DFT results

With HSE06, we obtain for Ir$_\text{Cd}$ in hawleyite (cadmium(II) sulfide) a d$_{min}$(Ir–S), q = +3 of 2.20 Å, an Ir off-site displacement, q = +3 of 0.03 Å, a d$_{min}$(Ir–S), q = +2 of 2.26 Å, an Ir off-site displacement, q = +2 of 0.08 Å, a d$_{min}$(Ir–S), q = +1 of 2.29 Å and an Ir off-site displacement, q = +1 of 0.01 Å.